orthorhombic CaFeO3
functional: r2SCAN+U
shear modulus G: 88 GPa
Young's modulus E: 226 GPa